an isolated pair of neutral C and Cl atoms (lowest electronic state found, head-on collision, by centre-of-mass energy) was studied in scalar-relativistic PBE0 (remark: not checked against measurements), where its minimum approach distance at an energy of 1000 eV equals 0.3078 angstrom and its minimum approach distance at an energy of 3000 eV equals 0.1785 angstrom.

Within transition-state theory on rev-vdW-DF2//r²SCAN+rVV10, the reaction [S]* + Ta(NtBu)(NMe2)3 → NMe2* + [S]Ta(NtBu)(NMe2)2 (Ta(NtBu)(NMe2)3 = (tert-butylimido)tris(dimethylamido)tantalum) at a full inhibitor layer of butanethiol (bound by BuSH → C4H9* + S* + ½ H2; 2.7 per nm²), less one molecule per cell, on clean W(110) surface (1.48 nm² slab cell, gas phase at 10 Pa) (remark: not checked against measurements; with estimated vibrations) is found to have a log10 of the site-normalized net reaction rate in s⁻¹ at 150 °C, with competing channels neglected of -29.0, a log10 of the site-normalized net reaction rate in s⁻¹ at 250 °C, with competing channels neglected of -23.1 and a log10 of the site-normalized net reaction rate in s⁻¹ at 350 °C, with competing channels neglected of -19.1.

wz-AlN with a cation-site Gd concentration of 8.33% (Al44Gd4N48 SQS (one configuration), (0001) film strained biaxially by -2%, homogeneous +P to -P or reverse switching through the layered hexagonal structure) was studied in r2SCAN (remark: not checked against measurements), where its activation barrier for ferroelectric switching equals 579.5 meV per formula unit and its relative energy of the reversed state (initial state = 0, dopants not redistributed) equals 0.8 meV per formula unit.

Within LDA, the tetragonal (P42/nmc) phase of Hf0.5Zr0.5O2 doped with In on 12.5% of cation sites, with 3.12% of the O sites vacant for charge compensation (0 GPa, Hf14Zr14In4O62 quasirandom supercell, single configuration) (remark: the same calculation in r2SCAN+rVV10 missed its lab check) is found to have an energy relative to the polar orthorhombic Pca2_1 phase of -2.1 meV per formula unit.

C on Si's site in β-Si3N4 (P63/m) (charge 0) was studied in r2SCAN (remark: such values missed their lab check), where its initial-state N 1s core-level binding-energy shift relative to the perfect crystal, averaged over 4 atoms 1.5 Å from the defect center equals 0.70 eV, its initial-state Si 2p core-level binding-energy shift relative to the perfect crystal, averaged over 2 atoms 2.8 Å from the defect center equals 0.07 eV, its initial-state Si 2p core-level binding-energy shift relative to the perfect crystal, averaged over 2 atoms 2.9 Å from the defect center equals 0.11 eV, its initial-state Si 2p core-level binding-energy shift relative to the perfect crystal, averaged over 4 atoms 3.0 Å from the defect center equals 0.09 eV, its defect-induced change in the 1s binding energy of one nitrogen atom 3.2 Å from the center of the defect (initial-state model, relative to the perfect crystal) equals -0.17 eV and its defect-induced change in the 1s binding energy of one nitrogen atom 3.3 Å from the center of the defect (initial-state model, relative to the perfect crystal) equals -0.10 eV.

the reaction Co(CH3NC(CH3)NCH2)* → Co* + CH3NC(CH3)NCH2* on Co/Si-terminated CoSi(100) precovered with 6.8 SiCl per nm² (supercell area of 1.17 nm²) was studied in RPBE//rev-vdW-DF2 (remark: this method puts whole depositions too far uphill; the layer rearranges into a higher form than its reference, and a lower one may exist; an adsorbed state may be short-lived; the layer has a lower arrangement that the search missed), where its reaction energy with each species adsorbed separately equals -0.08 eV.

HCHO adsorbed on the Co (0001) facet was studied in rev-vdW-DF2, where its ZPE change on adsorption equals 0.04 eV, its Bader net charge Q_ads equals -0.63 e, its adsorption-induced work function change at a coverage of one adsorbate per 0.85 nm² equals -0.32 eV and its highest harmonic vibrational frequency of the adsorbate equals 2968 1/cm.

Within r²SCAN+rVV10, initially bare Si0.5Ge0.5(100), with buckled dimers (p(2×2)), after adsorbing 13.1 F per nm² (1.23 nm² supercell) (remark: a rebuilt layer, which a real surface needn't reach; one random arrangement of the alloy) is found to have a mean QTAIM (Bader) atomic charge in the starting surface, surface Ge subsequently bonded to 1 added F of 0.08 e, a final-state mean Bader charge of surface germanium bonded to 1 added F of 0.56 e, a mean length of the intact back bonds to Ge, Si before the modification (surface Ge bonded to 1 F of the added atoms) of 2.509 Å and a mean length of the intact back bonds to Ge, Si after the modification (surface Ge bonded to 1 F of the added atoms) of 2.417 Å.